PBE0-D3(BJ) gives gaseous HfF4(NH3) a d(Hf-F), centre to ligand of 1.911 Å, a d(Hf-N), centre to ligand of 2.424 Å, an IAO net atomic charge on the central hafnium atom of 1.91 e and a Q_Bader of the central Hf of 2.82 e.
ωB97X-D3(BJ) gives the ligand-exchange pathway from HfF4 + Al(C2H5)3 to Hf(C2H5)F3 + Al(C2H5)2F in the gas phase a Hf–F interatomic distance for the bond that reacts in the first reactant of 1.90 Å, a MBO(Hf–F) for the reacting bond in the first reactant of 0.98, a first reactant's Hirshfeld charge on hafnium of 1.07 e, a separation between the Al and C atoms of the second reactant's reacting bond of 1.96 Å, a MBO(Al–C) for the reacting bond in the second reactant of 1.03 and a Hirshfeld charge of the aluminum atom in the second reactant of 0.57 e.
ωB97X-D3(BJ) gives the transition state for the gas-phase ligand-exchange reaction HfF4 + SiH2Cl2 → HfHF3 + SiHCl2F (step 2 of 2 on the singlet surface) a r_Hf–F (bond cleaved in the reaction) of 2.41 Å, a Mayer bond order of the Hf–F bond broken in the reaction of 0.17, a r_Si–H (bond cleaved in the reaction) of 2.35 Å, a Mayer bond order of the Si–H bond broken in the reaction of 0.11, a d(Hf–H) for the bond formed by the reaction of 1.88 Å and a hafnium-hydrogen bond order from Mayer analysis for the bond that the reaction forms of 0.84.
PBE0-D3(BJ) gives gaseous HfF4(NH2Me) a d(Hf-F), centre to ligand of 1.912 Å, a d(Hf-N), centre to ligand of 2.406 Å, an IAO net atomic charge on the central hafnium atom of 1.91 e and a Q_Bader of the central Hf of 2.82 e.
PBE0-D3(BJ) gives gaseous HfF3(OH) a d(Hf-F), centre to ligand of 1.896 Å, a d(Hf-O), centre to ligand of 1.889 Å, an IAO net atomic charge on the central hafnium atom of 1.90 e and a Q_Bader of the central Hf of 2.79 e.
ωB97X-D3(BJ) gives gaseous HfF(OH)3 (name: fluorotrihydroxohafnium) a hafnium–fluorine distance of 1.929 Å, a center–ligand internuclear distance R(Hf–O) of 1.927 Å, a F–Hf–O angle of 108 degrees and an angle O-Hf-O of 111 degrees.
ωB97X-D3(BJ) gives gaseous HfF(NH3)⁻ (triplet, anion of: amminefluorohafnium) (remark: a ground state's spin is unsure; more diffuse functions might bind the anion more) a hafnium–fluorine distance of 1.939 Å, a hafnium–nitrogen distance of 2.343 Å and a F–Hf–N angle of 174 degrees.
PBE0-D3(BJ) predicts that gaseous HfF(OMe)3 has a d(Hf-F), centre to ligand of 1.920 Å, a d(Hf-O), centre to ligand of 1.906 Å, an IAO net atomic charge on the central hafnium atom of 1.67 e and a Q_Bader of the central Hf of 2.71 e.
ωB97X-D3(BJ) gives the gas-phase ligand exchange HfF4 + TiCl4 → HfClF3 + TiCl3F a Hf–F interatomic distance for the bond that reacts in the first reactant of 1.90 Å, a MBO(Hf–F) for the reacting bond in the first reactant of 0.98, a first reactant's Hirshfeld charge on hafnium of 1.07 e, a separation between the Ti and Cl atoms of the second reactant's reacting bond of 2.16 Å, a MBO(Ti–Cl) for the reacting bond in the second reactant of 1.20 and a Hirshfeld charge of the titanium atom in the second reactant of 0.42 e.
ωB97X-D3(BJ) predicts that gaseous HfF2(NMe2) (name: (dimethylamido)difluorohafnium) has a center–ligand internuclear distance R(Hf–F) of 1.926 Å, a hafnium–nitrogen distance of 2.006 Å, an angle F-Hf-F of 127 degrees and a F–Hf–N angle of 117 degrees.
ωB97X-D3(BJ) predicts that gaseous HfF(NH3)⁺ (singlet, cation of: amminefluorohafnium) has a hafnium–fluorine distance of 1.855 Å, a hafnium–nitrogen distance of 2.304 Å and a F–Hf–N angle of 145 degrees.
ωB97X-D3(BJ) predicts that a ligand-transfer intermediate in the gas-phase reaction HfF4 + Al(C2H5)3 → Hf(C2H5)F3 + Al(C2H5)2F (spin singlet, original and newly formed bonds coexisting) has a r_Hf–F (bond cleaved in the reaction) of 2.18 Å, a Mayer bond order of the Hf–F bond broken in the reaction of 0.39, a r_Al–C (bond cleaved in the reaction) of 2.03 Å, a Mayer bond order of the Al–C bond broken in the reaction of 0.72, a d(Hf–C) for the bond formed by the reaction of 2.58 Å and a hafnium-carbon bond order from Mayer analysis for the bond that the reaction forms of 0.36.